First-principles data

Within r2SCAN, HfZr4 in No. 71 ((010) biaxial strain, ε = -2%) is found to have a largest Zr–ligand distance in the first coordination shell of 3.315 angstrom and an εzz (z normal to the (010) plane) of 1.317 %.
Within LAK, Co3Ge in No. 221 is found to have a net magnetization of 1.4 μB/atom.